Computed values

Crystal; Case; Functional; Remark; log10 of the reactive sticking coefficient at 300 °C
reaction CoCp(CO)2* → Co(CO)2* + (Cp)* on Si-terminated CoSi2(111) precovered with 16.1 Si per nm²; 1.49 nm² surface supercell; harmonic transition-state theory on RPBE//rev-vdW-DF2; "DFT didn't follow the whole path; may be too fast, as any rise to the separated fragments isn't counted"; -12.8